Calculated properties

r2SCAN+U+rVV10 predicts that SmTbMn₂O₆ in Pmn2₁ has a mass per unit volume of 7.43 g/cc and a decomposition energy ΔEd (compound minus competing phases) of 1 meV atom⁻¹.